P replacing C in C1 Ti1 Zr2 in P6̄m2 (substituted fraction x = 1/8) was studied in HSE06 hybrid DFT (remark: doubtful: it includes the strain energy of another functional's geometry), where its substitution energy equals 0.12 eV.

Within HSE06 hybrid DFT, Sn replacing As (site 1 of 3) in As3 In6 N1 P2 in P1 (substituted fraction x = 1/12) (remark: doubtful) is found to have a substitution energy of 2.13 eV.

Within MS-B86bl, Mo replacing Fe (next to 8 Fe) in Fe9 Mn7 in Pm3̄m (substituted fraction x = 1/18) (remark: doubtful: it includes the strain energy of another functional's geometry) is found to have a substitution energy of -0.20 eV.

Within HSE06 hybrid DFT, As substituting for S (site 2 of 3) in Ge8S3Se5 in Pm (1 in 6) (remark: doubtful: it includes the strain energy of another functional's geometry) is found to have a substitution energy of 1.43 eV.

Within r2SCAN+rVV10, Cd replacing Au in Au1 S2 Sb2 in P1̄ (substituted fraction x = 1/6) is found to have a substitution energy of 0.31 eV.

Se replacing O (3-fold site) in Ba3 O6 W1 in C2/m (substituted fraction x = 1/24) was studied in r2SCAN meta-GGA (remark: doubtful), where its substitution energy equals 2.55 eV.

Ag substituting for Au (site 3 of 4) in Au4Ga3Sb3 in P3m1 (1 in 12) was studied in AM05 (remark: doubtful: it includes the strain energy of another functional's geometry), where its substitution energy equals 0.59 eV.

Au replacing Ni (next to 3 Fe and 9 Ni) in Co3 Fe1 Ni8 in P3̄1m (substituted fraction x = 1/24) was studied in SevenNet-l3i5 (machine-learned potential), where its substitution energy equals 0.68 eV.

Within HSE06 hybrid DFT, As replacing P in La3 P2 Rh9 in P3̄m1 (substituted fraction x = 1/4) is found to have a substitution energy of 1.28 eV.

Within AM05, In replacing Si (next to 3 C and 1 Ge) in C2 Ge2 Si3 Sn1 in P3m1 (substituted fraction x = 1/12) (remark: doubtful: it includes the strain energy of another functional's geometry) is found to have a substitution energy of -0.76 eV.

Ga replacing Zn in β-ZnC₂O₄ (substituted fraction x = 1/6) was studied in PET-OMat-S (machine-learned potential) (remark: doubtful: it includes the strain energy of another functional's geometry), where its substitution energy equals 0.14 eV.

Within r2SCAN meta-GGA, Pd replacing Cu in Cu2 Ge1 Mg1 Te4 in I4̄2m (substituted fraction x = 1/8) is found to have a substitution energy of 0.31 eV.